Q: What does TASK give for N substituting for O in La3SeO3 (R-3) (16.7% N)?
A: The total spin magnetic moment of the cell is 1 μ_B and the highest spin magnetic moment among all atomic sites is 0.034 μ_B.

Q: What does HSE give for the (110) facet of fergusonite lutetium niobate (9.3 Å film)?
A: The calculated minimum direct energy gap is 5.127 eV.

Q: What does AM05 give for monoclinic Ag2Ca3Pd7 (#12)?
A: The electronic density of states near the Fermi level (within about 0.4 eV) is 0.475 states/eV per atom.

Q: What does HSE give for triclinic Ag4Cu4PtRu5 (#2)?
A: The cell volume per atom is 14.4 Å³/atom.